Li2SnTe3 (Imm2, no. 44) was studied in TM, where its atomic volume equals 31 Å^3/atom.